At the r²SCAN ΔSCF on r²SCAN+rVV10 geometries level, an N atom (in C2H6N; bonded to 2 C, and to Hf of the surface) of reacted SiH(NMe2)3 (split into C4H13N2Si (on Hf and O) and C2H6N (on Hf)) on bare m-HfO2(001) surface (surface coverage 0.95 nm⁻²) (remark: its lab check passed, but had no case like this; the surface is metastable, as it has a lower form; other products may be lower) shows a N 1s core ionization energy (relative to the vacuum level of the surface with no adsorbate, calibrated using one experimental peak) of 402.99 eV.
At the PBEsol ΔSCF on r²SCAN+rVV10 geometries level, a surface N atom (bonded to 2 H and 2 Si; donating an H bond to F, donating 2 H bonds to O; 1.3 Å below the adsorbate-free surface's top heavy atom) beside intact adsorbed MoF6 on Si3N4(0001) (β phase, OH: 6.0 nm⁻², NH: 6.0 nm⁻²) (surface coverage 0.67 nm⁻²) (remark: its lab check passed, but had no case like this; the surface is metastable, as it has a lower form; a bond of the surface opens) shows a N 1s core ionization energy (relative to the vacuum level of the surface with no adsorbate, calibrated using one experimental peak) of 405.60 eV and a ΔBE(N 1s) vs. the substrate peak of 2.68 eV.